orthorhombic GeS2 [Fdd2], Ga on Ge's site, site 8a at 0 0 0 by HSE06 (remark: further charges may be stable) → ε(0/-) − E$_v$ 0.83 eV, E$_c$ − ε(0/-) 2.70 eV